compound  space group  system  theory  remark  ²⁵Mg A-tensor eigenvalue closest to zero [MHz]  magnesium-25 hyperfine interaction along the principal axis of second-strongest coupling [MHz]  ²⁵Mg principal hyperfine coupling constant of largest magnitude [MHz]
magnesium oxide (MgO)  Fm-3m, no. 225  Li_Mg-Na_Mg, charge -1, spin 1/2, about Cs symmetry, nucleus: Mg with 6 O at 2.03 to 2.14 Å, 2.03 Å from the atom with the most spin  DFT-HSE06  HSE06, which gave the structure, may spread the hole too far; the isotropic part lacks core polarization  3.12  4.52  4.57